monoclinic AgZn3F8 in Cm
functional: r2SCAN meta-GGA
elastic constant C11: 74.2 GPa
elastic constant C12: 35.9 GPa
elastic constant C13: 22.8 GPa
elastic constant C22: 116 GPa
elastic constant C23: 17.7 GPa
elastic constant C33: 85.5 GPa

orthorhombic LaRhZn2 in Cmcm
functional: r2SCAN meta-GGA
elastic constant C44: 33.4 GPa
elastic constant C55: 58.8 GPa
elastic constant C66: 11.9 GPa

triclinic BaBi6O4(AsO4)4 in P-1
functional: r2SCAN meta-GGA
elastic constant C11: 110 GPa
elastic constant C12: 18.5 GPa
elastic constant C13: 39.0 GPa
elastic constant C22: 96.7 GPa
elastic constant C23: 44.2 GPa
elastic constant C33: 85.4 GPa

monoclinic Rh2BiSb in P2_1/c
functional: r2SCAN meta-GGA
elastic constant C11: 186 GPa
elastic constant C12: 108 GPa
elastic constant C13: 101 GPa
elastic constant C22: 163 GPa
elastic constant C23: 104 GPa
elastic constant C33: 230 GPa

Y5Se2S5 in C2/m
functional: r2SCAN meta-GGA
elastic constant C44: 23.2 GPa
elastic constant C55: 36.4 GPa
elastic constant C66: 51.3 GPa
elastic constant C15: -4.6 GPa
elastic constant C25: -2.8 GPa
elastic constant C35: 7.3 GPa

triclinic VTe4O12 in P1
functional: r2SCAN meta-GGA
elastic constant C24: 2.2 GPa
elastic constant C25: 10.4 GPa
elastic constant C26: -27.1 GPa
elastic constant C34: -16.6 GPa
elastic constant C35: -16.6 GPa
elastic constant C36: 8.6 GPa

tetragonal Zr2Si2SeS in P4mm
functional: r2SCAN meta-GGA
elastic constant C11: 253 GPa
elastic constant C12: 65.5 GPa
elastic constant C13: 80.9 GPa
elastic constant C33: 110 GPa
elastic constant C44: 85.7 GPa
elastic constant C66: 121 GPa

orthorhombic FeCoAlSi in Pmmm
functional: r2SCAN meta-GGA
elastic constant C44: 157 GPa
elastic constant C55: 163 GPa
elastic constant C66: 167 GPa

hexagonal La2Zn6Ga3 in P-62m
functional: r2SCAN meta-GGA
elastic constant C11: 122 GPa
elastic constant C12: 54.3 GPa
elastic constant C13: 52.8 GPa
elastic constant C33: 104 GPa
elastic constant C44: 36.2 GPa

monoclinic CaVF5 in C2/c
functional: r2SCAN+U
elastic constant C44: 34.5 GPa
elastic constant C55: 60.6 GPa
elastic constant C66: 17.4 GPa
elastic constant C15: 59.6 GPa
elastic constant C25: -20.5 GPa
elastic constant C35: -24.0 GPa

orthorhombic Mg2Ag3Al in Cmmm
functional: r2SCAN meta-GGA
elastic constant C11: 152 GPa
elastic constant C12: 24.0 GPa
elastic constant C13: 73.1 GPa
elastic constant C22: 148 GPa
elastic constant C23: 70.9 GPa
elastic constant C33: 96.1 GPa

glauberite (sodium calcium sulfate)
functional: r2SCAN meta-GGA
elastic constant C11: 80.1 GPa
elastic constant C12: 40.7 GPa
elastic constant C13: 21.8 GPa
elastic constant C22: 95.7 GPa
elastic constant C23: 42.0 GPa
elastic constant C33: 75.6 GPa

Sr2CuO2I2 in I4/mmm
functional: r2SCAN+rVV10
elastic constant C11: 117 GPa
elastic constant C12: 43.0 GPa
elastic constant C13: 15.3 GPa
elastic constant C33: 30.4 GPa
elastic constant C44: 14.6 GPa
elastic constant C66: 53.3 GPa

monoclinic CaMn3V4O12 in C2/m
functional: r2SCAN+U
elastic constant C11: 373 GPa
elastic constant C12: 146 GPa
elastic constant C13: 146 GPa
elastic constant C22: 318 GPa
elastic constant C23: 137 GPa
elastic constant C33: 356 GPa

triclinic C2H8NNaO6P2 in P-1
functional: r2SCAN+rVV10
elastic constant C24: -2.5 GPa
elastic constant C25: 2.6 GPa
elastic constant C26: 4.4 GPa
elastic constant C34: -8.5 GPa
elastic constant C35: 5.2 GPa
elastic constant C36: 2.1 GPa

triclinic Nb3Se5 in P1
functional: r2SCAN meta-GGA
elastic constant C11: 173 GPa
elastic constant C12: 41.2 GPa
elastic constant C13: 45.4 GPa
elastic constant C22: 121 GPa
elastic constant C23: 39.6 GPa
elastic constant C33: 156 GPa

hexagonal SrPd3In2 in P6/mmm
functional: r2SCAN meta-GGA
elastic constant C11: 136 GPa
elastic constant C12: 51.3 GPa
elastic constant C13: 70.5 GPa
elastic constant C33: 206 GPa
elastic constant C44: 44.7 GPa

Ta2CrB2 in P4/mbm
functional: r2SCAN meta-GGA
elastic constant C11: 580 GPa
elastic constant C12: 138 GPa
elastic constant C13: 168 GPa
elastic constant C33: 552 GPa
elastic constant C44: 254 GPa
elastic constant C66: 203 GPa

triclinic Nd2(C2O4)(HPO3)2·4H2O in P-1
functional: r2SCAN meta-GGA
elastic constant C11: 107 GPa
elastic constant C12: 22.4 GPa
elastic constant C13: 24.6 GPa
elastic constant C22: 111 GPa
elastic constant C23: 28.7 GPa
elastic constant C33: 57.7 GPa

Ca2PdRuO6 in C2/m
functional: r2SCAN meta-GGA
elastic constant C44: 51.6 GPa
elastic constant C55: 76.7 GPa
elastic constant C66: 30.9 GPa
elastic constant C15: 6.4 GPa
elastic constant C25: -16.6 GPa
elastic constant C35: -18.8 GPa

rhombohedral Ta2NbFe9 in R-3m
functional: r2SCAN meta-GGA
elastic constant C11: 305 GPa
elastic constant C12: 123 GPa
elastic constant C13: 116 GPa
elastic constant C33: 314 GPa
elastic constant C44: 66.8 GPa
elastic constant C14: 10.2 GPa

monoclinic CH2ClHgN5 in P2_1/c
functional: r2SCAN+rVV10
elastic constant C46: 0.7 GPa

trigonal CsYSnBr6 in P312
functional: r2SCAN+rVV10
elastic constant C11: 23.2 GPa
elastic constant C12: 20.2 GPa
elastic constant C13: 9.3 GPa
elastic constant C33: 6.9 GPa
elastic constant C44: 5.8 GPa
elastic constant C15: 2.9 GPa

monoclinic Ag3MnF6 in P2_1/c
functional: r2SCAN+U
elastic constant C11: 72.1 GPa
elastic constant C12: 65.5 GPa
elastic constant C13: 49.4 GPa
elastic constant C22: 84.0 GPa
elastic constant C23: 56.6 GPa
elastic constant C33: 69.6 GPa